DFT results

DD-PBE0 on r²SCAN+rVV10 geometries gives a perovskite (SrTiO3)_4 cell with 1 O missing and Zn occupying 1 of the Ti positions (stress-free Cm structure, most stable atomic arrangement found) (remark: not checked against measurements; its symmetry isn't settled) a calculated band gap of 3.52 eV.
HSE06 on r²SCAN geometries gives an O atom (bonded to 2 Ga and 1 Zn; 3.42 Å from the defect) at an O vacancy holding one H (charge -1; as H on metal; the missing O was bonded to 2 Ga and 1 Zn; nearest metals Ga at 1.4 Å, Zn at 1.5 Å, Ga at 2.1 Å, Zn at 3.1 Å and Ga at 3.3 Å) in amorphous GaZnO_x (Ga/Zn = 2/1) (remark: such values missed their lab check; a learned potential made the glass; metals trap two of the electrons, and in HSE06 such forms are almost never as stable as charge +1) a quadrupole coupling C_Q of ¹⁷O of 5.67 MHz.
scalar-relativistic Hartree-Fock gives a pair of neutral Y and Hg atoms in vacuum (lowest state found, E(AB) − E(A) − E(B)) (remark: not checked against measurements) an interaction energy (2.4 Å apart) of 2.098 eV, an interaction energy (2.6 Å apart) of 1.222 eV, an interaction energy (2.8 Å apart) of 0.714 eV and an interaction energy (3 Å apart) of 0.426 eV.
LC-ωPBE-D3(BJ)/SMD//B3LYP-D4 gives Si–O bond cleavage in Si(OH)2F-OSiH3 (a cluster model of SiO2) by NH3 in aqueous solution (3 additional explicit water molecules, 1 M etchant, associative pathway, not the lowest path found) (remark: this method missed its lab check) a Gibbs energy barrier at 25 °C (largest rise from the reactants or any minimum reached first) of 102.4 kJ/mol.
transition-state theory on HSE06-D3(BJ)//r²SCAN+rVV10 gives the reaction O-MoCl4* + MeOH → O-MoCl3(OMe)* + HCl (co-reactant's ligand exchange; following O-H* + MoCl5 → O-MoCl4* + HCl; the grafted Mo is bonded to one O of the surface) on α-cristobalite SiO2(101) with single silanols (one OH per surface Si) at 4.9 per nm² (surface cell area 1.63 nm²) (remark: r2SCAN+rVV10 missed its lab check on barriers; the products lie above the transition state; the saddle may be that of another motion) a log10 of the rate constant of crossing the barrier in s⁻¹ (from the adsorbed state, 400 °C) of 7.5.
DFT (LDA) predicts that polar orthorhombic (Pca21) Hf0.5Zr0.5O2 with Y on 6.25% of the cation sites and compensating vacancies on 1.56% of the O sites ((111) thin film under -2% biaxial strain, one quasirandom Hf15Zr15Y2O63 supercell) (remark: not checked against measurements) has a mean static permittivity (at fixed strain) of 22.3, a static permittivity normal to the film (at fixed strain) of 22.7, a mean optical permittivity of 5.25, a static permittivity along the long axis a (at fixed strain) of 19.1, a static permittivity along b (at fixed strain) of 23.3 and a static permittivity along the polar axis c (at fixed strain) of 24.5.
r²SCAN with semicore states gives a Zn atom (bonded to 4 O at 1.90 to 2.03 Å) in amorphous GaZnO_x (Ga/Zn = 1/2) (defect-free, melt-quenched sample 2) (remark: such values missed their lab check; a learned potential made the glass) a quadrupole coupling C_Q of ⁶⁷Zn of 20.3 MHz.
r²SCAN+rVV10 predicts that planar-constrained hexagonal h-GaN with 33.3% of the cations replaced by Er (relaxed lattice parameters and positions (zero stress), one Ga32Er16N48 SQS, no configurational averaging) has a mean Bader charge of Ga of 1.63 e, a mean Bader charge of Er of 1.92 e and a mean Bader charge of N of -1.73 e.
rev-vdW-DF2 predicts that the reaction cyclo[C(C(C)(CH3))CHCHC(CH3)CHCH]* + O* → cyclo[C(C(C)(CH3))CHCHC(CH2)CHCH]* + OH* on Ru(0001) has a C-H distance in the transition state (breaking bond) of 1.40 Å, a H-O distance in the transition state (forming bond) of 1.27 Å, a magnitude of the transition state's imaginary frequency (rigid slab) of 1467 cm-1, a net Bader charge on the adsorbate in the transition state of -1.53 e and a zero-point correction to the forward barrier of -0.15 eV.
PBE0-D3(BJ)//ωB97X-D3(BJ) predicts that the post-reaction complex of the silylation WOF4 + SiH4 → WO(SiH3)F3 + HF in the gas phase (S = 0) (remark: not checked against measurements) has an enthalpy at 298 K relative to the separated reactants of 94.6 kJ/mol.
a collision-limit estimate on PBE0-D3(BJ) predicts that the gas-phase reaction SiF3I → SiF2I + F (remark: not checked against measurements) has a log10 of an upper bound on the high-pressure rate constant in s⁻¹ (200 °C) of -51.0, a log10 of an upper bound on the high-pressure rate constant in s⁻¹ (300 °C) of -38.9 and a log10 of an upper bound on the high-pressure rate constant in s⁻¹ (400 °C) of -30.5.
CCSD(T)//ωB97X-D3(BJ) gives the gas-phase dissociative ionization e⁻ + Mo(O)Me → MoMe⁺ + O + 2 e⁻ (remark: not checked against measurements; a large triples correction) a thermochemical threshold energy at 0 K of 13.52 eV.